Simulation summary

BaHg (Pm3̄m, cubic)
functional: DFT-r2SCAN
Ba-5d N(EF) per eV per Ba atom: 0.84
Hg-5d N(EF) per eV per Hg atom: 0.014

CaYGaGe (Amm2, orthorhombic)
functional: DFT-r2SCAN
reflectivity (450 nm): 45 %
reflectivity (550 nm): 40 %
reflectivity (633 nm): 44 %
reflectivity (650 nm): 45 %

Mg₄Ag₃In₂ (C2/m, monoclinic)
functional: DFT-r2SCAN
average QTAIM atomic volume of Mg: 7.0 Å^3
average QTAIM atomic volume of Ag: 28.4 Å^3
average QTAIM atomic volume of In: 32.2 Å^3

Sr₃O₂(AsO₄) (Cmc2₁, orthorhombic)
functional: DFT-r2SCAN
electric field gradient Vzz at As: -0.82 ×10²¹ V/m²
ηQ(As): 0.59
size of the As NMR quadrupolar coupling CQ: 6.17 MHz
position of the highest-frequency peak in the arsenic NQR spectrum: 3.26 MHz